Simulation summary

Compound & Space group & Method & net magnetization [Bohr magnetons per atom] \\
\hline
CoLi₂Br₂Cl₂ & Cmmm & HSE06 & 0.0 \\
InPtCe & Pnma & PBE & 0.3 \\
NaLi3Pt2Bi2 & I-42d & r2SCAN & 0.0 \\
LiPtAl2O4 & P-3m1 & PBE & 0.0 \\